DFT results

Fe$_4$ULiP$_4$ (Cmmm, orthorhombic) / r2SCAN meta-GGA / theoretical E$_{gap}$: 0.00 eV